First-principles data

Q: What does r2SCAN, from the optical spectrum give for Ac2Hg5 (Cmcm)?
A: The intraband plasma frequency is 3.36 eV.

Q: What does r2SCAN, from the optical spectrum give for Sc$_6$MgNi$_2$ (Immm, orthorhombic)?
A: The intraband plasma frequency is 1.50 eV.

Task: estimate the r2SCAN+rVV10, from the optical spectrum result for Y$_5$Cu$_2$Te$_2$ (Cmce, orthorhombic).
Answer: intraband plasma frequency 1.46 eV

Q: What does r2SCAN, from the optical spectrum give for NbMoS$_4$ (Pm, monoclinic)?
A: The intraband plasma frequency is 2.07 eV.

Task: estimate the r2SCAN, from the optical spectrum result for Sc3Ir2Cu (Cmmm).
Answer: intraband plasma frequency 5.13 eV